DFT results

formula & symmetry & system & theory & remark & surface energy per unit area [J m-2] \\
\hline
Y3Ni2Si3 & Cmcm & (041) surface, no spin & DFT (r2SCAN) & - & 1.27 \\
cubic ThCu4Zn & F-43m, no. 216 & (331) surface plane & DFT (r2SCAN) & - & 1.68 \\
Ga13SbAs7P7 & R3 & (41-50) surface & DFT (r2SCAN) & - & 0.62 \\
rhombohedral zinc zirconate & R-3, no. 148 & (0001) surface plane & DFT (r2SCAN) & - & 0.58 \\
AlTaO4 & P2/c & (010) surface & DFT (r2SCAN) & - & 1.18 \\
rhombohedral CoNi2 & R-3m, no. 166 & (10-14) surface plane & DFT (r2SCAN) & - & 2.32 \\
triclinic Cs6TlPb5Br18 & P-1, no. 2 & (11-1) surface plane & r²SCAN+rVV10 & - & 0.23 \\
YWSbO6 & P2/c & (012) surface & DFT (r2SCAN) & - & 0.63 \\
orthorhombic HfTaFeCoAs2 & Pmn2_1, no. 31 & (122) surface plane, NM calculation & DFT (r2SCAN) & may be polar & 2.24 \\
SrSnTe2 & P4/mmm & (001) surface & DFT (r2SCAN) & - & 0.28 \\
Tl2Cd3ZnO4(BO3)2 & Pbam & (111) surface & DFT (r2SCAN) & - & 0.82 \\
orthorhombic Mg2In12Sn10PTe23 & Imm2, no. 44 & (001) surface plane & r²SCAN+rVV10 & - & 0.46 \\
tetragonal Ba5Pt2Ga2O5 & P4/mmm, no. 123 & (001) surface plane & DFT (r2SCAN) & - & 0.46 \\
NiPt3Al6 & P-3m1 & (10-10) surface, no spin & DFT (r2SCAN) & - & 1.63 \\
cubic silver oxide & Fd-3m, no. 227 & (210) surface plane & DFT (r2SCAN) & - & 0.18 \\
tetragonal Zn3SeS2 & I-4m2, no. 119 & (100) surface plane & DFT (r2SCAN) & - & 0.49 \\
trigonal Nb2Al2C & P-3m1, no. 164 & (0001) surface plane & DFT (r2SCAN) & - & 1.09 \\
orthorhombic Hf3GeSi5 & Cmcm, no. 63 & (001) surface plane & DFT (PBEsol) & - & 1.62 \\
cubic ScHfPt2 & Fm-3m, no. 225 & (331) surface plane & DFT (r2SCAN) & - & 1.44 \\
orthorhombic CuInSeS & I2_12_12_1, no. 24 & (110) surface plane & DFT (r2SCAN) & - & 0.46 \\
full-Heusler Pd2TiSn & - & (331) surface plane & DFT (r2SCAN) & - & 1.42 \\
monoclinic Pd2ZnSi & P2_1, no. 4 & (10-1) surface plane & DFT (r2SCAN) & - & 1.22 \\
hexagonal ScCuSb & P6_3mc, no. 186 & (20-21) surface plane & DFT (PBEsol) & - & 1.30 \\
monoclinic Zn2PtO4 & Cm, no. 8 & (001) surface plane & DFT (r2SCAN) & - & 1.45 \\
monoclinic Pd16B3 & C2/c, no. 15 & (10-1) surface plane & DFT (r2SCAN) & - & 1.67 \\
orthorhombic La2Cu2O5 & Cmcm, no. 63 & (010) surface plane & r²SCAN+U+rVV10 & - & 0.58 \\
SrNb2Se4 & Pbcn & (001) surface & r²SCAN+rVV10 & - & 0.86 \\
orthorhombic Ta3Be2Si & Fddd, no. 70 & (011) surface plane & DFT (r2SCAN) & - & 3.11 \\
monoclinic Co4Sc3GaCr4O16 & P2, no. 3 & (010) surface plane & DFT (r2SCAN) & may be polar & 1.88 \\
orthorhombic CsRbC2O4 & Pmc2_1, no. 26 & (111) surface plane & r²SCAN+rVV10 & - & 0.30 \\
monoclinic Ba6ScAl4IrO15 & Pc, no. 7 & (100) surface plane, a different cut & DFT (r2SCAN) & perhaps lowered by a distortion & 1.09 \\
tetragonal LaNiGa & P4/nmm, no. 129 & (001) surface plane, NM calculation & DFT (r2SCAN) & - & 0.46 \\